Computed values

We ran harmonic transition-state theory on optB88-vdW//rev-vdW-DF2 on the reaction Ru(chd)(CO)2* → Ru(CO)2* + chd* on Al-terminated RuAl(100) (chd: 1,3-cyclohexadiene) (remark: the same calculation in rev-vdW-DF2 missed its lab check on barriers; no saddle was found on the path) and found that its 200 °C forward rate constant, log10(k/s⁻¹) is 7.9, its 300 °C forward rate constant, log10(k/s⁻¹) is 8.9, its 400 °C forward rate constant, log10(k/s⁻¹) is 9.7 and its lg(k_rev/s⁻¹) at 300 °C, site-normalised, unit coverages is 4.8.
When the band of the C-H stretch of CH bonded to three C (3 modes per cell) at the reacting site after the step C-H* + SiMe3(NMe2) → C-SiMe3* + HNMe2 on diamond(111), with one H on each top C atom (0.9 nm² cell) is calculated with r²SCAN+rVV10 (remark: the product may have lower forms), the mean length of the bonds involved in the stretch is 1.089 Å and the Cartesian interatomic force constant along the bond is 29.8 eV/Å².
When the reaction Al-O + H2S → Al-SH + H-O of one molecule with one Al-O bond in amorphous Al2O3 (at one 1.77 Å bond picked for a low transition state, with the attacked Al bonded to 4 O, and the leaving O to 3 Al at angles of 91° and 138° to the bond) is calculated with rev-vdW-DF2 on r²SCAN+rVV10 geometries (remark: barely checked against measurements; a learned potential made the glass; other bonds change too; probably about 0.2 eV too low, to judge by coupled cluster on molecules; the search is unsure in glasses with a metal; the attacked bond doesn't fully break), the ΔE‡ (relative to the separated gas molecule and glass) is 0.97 eV and the ETS − E(lowest state of the molecule beside the bond) is 0.35 eV.
We ran rev-vdW-DF2//r²SCAN+rVV10 on an inhibitor layer of pentanenitrile (bound by BuCN → C5H8N* + ½ H2) on bare W(110) slab (1.48 nm² supercell) (remark: r2SCAN+rVV10 missed its lab check on layers' densities and losses) and found that its maximum coverage before sites run out or added molecules gain over 2.0 eV less than the first is 2.7 molecules per nm².
We ran transition-state theory on r²SCAN-D4//PBE0-D3(BJ) on the gas-phase reaction Zr(MeCp)(OtBu)3 → Zr(MeCp)(OH)(OtBu)2 + Me2C=CH2 (remark: not checked against measurements) and found that its log10 of the HPL rate constant k∞ in s⁻¹ at 200 °C is -11.8, its log10 of the HPL rate constant k∞ in s⁻¹ at 300 °C is -7.4 and its log10 of the HPL rate constant k∞ in s⁻¹ at 400 °C is -4.4.
We ran PBE0-D3(BJ)/SMD//B3LYP-D4 with 12 explicit outer waters on the aqueous half-reaction [MoO3Cl2(H2O)]²⁻ + H⁺ + e⁻ ⇌ [MoO2Cl2(OH)]²⁻ + H2O (remark: the method's mean absolute error on like measurements is 0.19 V) and found that its standard reduction potential E° versus the standard hydrogen electrode is 0.05 V.
When a single S-for-Co substitution 4.3 Å under the mixed Co–Si termination of CoSi(100) (S displaced from the lattice site after relaxation) is calculated with rev-vdW-DF2 (remark: this method missed its lab check on pure metals; the clean slab may be magnetic), the substitution energy E_sub with μ_S = E(H₂S) − E(H₂) in the gas phase and μ_Co from FM bulk Co is 4.09 eV.
We ran rev-vdW-DF2 on CH₃NH₂ on a tetragonal MoSi₂(110) surface terminated by both Mo and Si atoms (remark: this method missed its lab check on binding energies) and found that its Gibbs free energy change on adsorption (harmonic) at 200 °C and 10 Pa is -0.11 eV, its Gibbs free energy change on adsorption (harmonic) at 300 °C and 10 Pa is 0.13 eV and its Gibbs free energy change on adsorption (harmonic) at 400 °C and 10 Pa is 0.37 eV.
When a C atom (in C10H8Ru; bonded to H, 2 C and Ru; C-C 1.42 to 1.45 Å, C-Ru 2.21 Å; one of 4 alike) of reacted RuCp2 (split into C10H8Ru (on Ir) and 2 × H (on Ir)) on Ir(111) (clean surface) (surface coverage 0.98 nm⁻²) is calculated with r²SCAN ΔSCF on r²SCAN+rVV10 geometries (remark: its lab check passed, but had no case like this; other products may be lower), the Fermi-referenced C 1s XPS binding energy calibrated to a single measured peak is 284.36 eV.
When the reaction CH3N* → CH2N* + H* on Si/Ti-terminated C54-TiSi2(131) (axes a < b < c) is calculated with harmonic transition-state theory on r²SCAN+rVV10//rev-vdW-DF2 (remark: the same calculation in rev-vdW-DF2 missed its lab check on barriers), the 200 °C forward rate constant, log10(k/s⁻¹) is 4.8, the 300 °C forward rate constant, log10(k/s⁻¹) is 6.1, the 400 °C forward rate constant, log10(k/s⁻¹) is 7.1 and the lg(k_rev/s⁻¹) at 300 °C, site-normalised, unit coverages is 8.9.
We ran rev-vdW-DF2 on CH₃CH(CH₃)NCHCNC(CH₂)CH₃* → CH₃CH(CH₃)NCHCNC(CH₂)CH₂* + H* on Ni(111) (remark: not checked against measurements) and found that its reaction energy for separately adsorbed reactants and products is -0.13 eV.
We ran CCSD(T)//ωB97X-D3(BJ) on I-atom loss on electron ionization of gaseous IrI₄ (products: IrI₃⁺ + I + 2 e⁻) (remark: not checked against measurements; includes a large, rough spin-orbit shift; a ground state's spin is unsure) and found that its Eth (thermochemical, 0 K) is 9.90 eV.
We ran r²SCAN+rVV10 on the reaction SiH3CH3(g) → SiH2CH3* + H* (dissociative adsorption) at neighbouring atoms of two dimers in one row (bare Si and bare Si) on H/Si(001)-(2×1), H-covered everywhere but the reaction site (2.36 nm² surface cell) (remark: not checked against measurements) and found that its ΔE_ads before reaction (negative if bound) is -0.30 eV and its product energy referenced to the separated reactants is -2.49 eV.
When N on O's site with added H near the interface of amorphous HfO2 on amorphous In3GaZn2O8 (6.4 Å into the amorphous In3GaZn2O8 from interface 1) is calculated with hybrid DFT (HSE06) (remark: one site in one model; the passivant doesn't stay bonded at the defect; this method missed its lab check), the isotropic hyperfine coupling constant A_iso of the 14N nucleus with the most spin density, charge state +1 is 25.5 MHz.
When the adsorbed product of the step N-H* + N-SiH(NMe2)2* → (N)2SiH(NMe2)* + HNMe2 (earlier: SiH(NMe2)3 binds at N-H and loses NMe2 as HNMe2) on (0001) surface of β-Si₃N₄ with NH₂ and NH coverages of 6.0 and 6.0 nm⁻² (surface coverage 0.67 nm⁻²) is calculated with r²SCAN on r²SCAN+rVV10 geometries (remark: the product may have lower forms), the ΔVL on adsorption with respect to the adsorbate-free substrate is 0.13 eV.
We ran HSE06 on r²SCAN geometries on a Zn atom (bonded to 3 O; to 4 O without the defect; 3.48 Å from the defect) at interstitial H (charge -1; as a hydroxyl; nearest metals Ga at 2.4 Å, Ga at 2.5 Å, Ga at 2.5 Å, Ga at 2.7 Å and In at 3.3 Å) in amorphous InGaZnO_x (In/Ga/Zn molar ratio 1/3/2) (remark: such values missed their lab check; a learned potential made the glass; it may ionize in a larger cell; metals trap two of the electrons, and in HSE06 such forms are almost never as stable as charge +1) and found that its ⁶⁷Zn quadrupolar coupling constant C_Q is 43.4 MHz.